Calculated properties

VPd3 (space group Pm-3m), (111) surface, 11.1 Å film by BEEF-vdW => work function 5.00 eV
Ba₈CuGa₂(110) surface (space group C2/m), thickness t = 10.8 Å by HSE06 => work function 2.21 eV
Au3Ag2 (space group P4/m), (110) surface, 18.0 Å film by LDA => work function 4.72 eV
Ti3AgS6 (space group R-3), (11-20) surface, 5.8 Å film by LDA => work function 5.16 eV